Task: estimate the r2SCAN on r2SCAN+rVV10 geometries result for one H2 molecule in a-Al2SiO5 (at one cell's bottleneck, in a ring of 5 Al, 1 Si and 6 O atoms, centred 1.75 Å from the nearest atom of the undisturbed glass, closest contact H to O 1.90 Å) (remark: not checked against measurements; a learned potential made the glass; counted from a lower form of the glass).
Answer: E_a for diffusion (highest transition state on the easiest route through the glass vs. the most stable site) 1.30 eV